Calculated properties

L12 Mn3Rh by r²SCAN => density 7.91 g/cm³, cohesive energy 4.11 eV/atom, states at Fermi level 0.36 per eV per atom
Ca4YAs3 (I4/mcm) by GGA-PBE => density 3.71 g/cm³, energy above competing phases 112 meV/atom, cohesive energy 3.62 eV/atom, states at Fermi level 0.49 per eV per atom